First-principles data

trigonal GaInSSe in P3m1, No. 156 | r2SCAN+D3(BJ)-ATM | reciprocal of the direction-averaged inverse hole effective mass: 0.383 mₑ